{"compound": "trigonal PbSn₂Se₃", "space_group": "P3̄m1", "system": "-1.5% [0001] uniaxial strain", "method": "DFT-PBEsol", "energy relative to the unstrained cell [meV/atom]": 0.912, "uniaxial stress, positive in tension [GPa]": -0.700}
{"compound": "monoclinic WMoS₃Se", "space_group": "Cm", "system": "(100) biaxial strain, ε = -3%", "method": "PET-OMat-S+D3(BJ) (machine-learned potential)", "energy relative to the unstrained cell [meV/atom]": 26.44, "mean in-plane stress, positive in tension [GPa]": -8.318}
{"compound": "hexagonal ZrCo₆Ge₆", "space_group": "P6/mmm", "system": "(0001) biaxial strain, ε = +1.5%", "method": "PET-MAD-S 1.6 (machine-learned potential)", "energy relative to the unstrained cell [meV/atom]": 5.784, "mean in-plane stress, positive in tension [GPa]": 4.636}
{"compound": "R8 silicon", "system": "(0001) biaxial strain, ε = -0.5%", "method": "spline MEAM (force field)", "remark": "doubtful: this method may have relaxed the cell to another structure than the given one", "energy relative to the unstrained cell [meV/atom]": 1.038, "mean in-plane stress, positive in tension [GPa]": -1.932}